ReTl2O5 (P321)
functional: HSE06 hybrid DFT
calculated direct band gap: 3.75 eV